Simulation summary

Os (P63/mmc), in tension along [2-1-10], other stresses relaxed by PBEsol (remark: not checked against measurements) → nominal tensile strain at the stress maximum 12.5 %
BAs (F-43m), in tension along [210], other stresses relaxed by RPBE (remark: not checked against measurements) → nominal tensile strain at the stress maximum 22.5 %
Pd2Si (P-62m), Fe2P-type structure, in tension along [10-10], other stresses relaxed by RPBE (remark: not checked against measurements; the structure may change to another form before the highest stress; in r2SCAN an instability sets in before the peak) → nominal tensile strain at the stress maximum 47.5 %
AlMo₃ (Pm3̄n), Cr₃Si structure, under uniaxial tensile stress along [100] by RPBE (remark: not checked against measurements; in r2SCAN an instability sets in before the peak) → nominal tensile strain at the stress maximum 27.5 %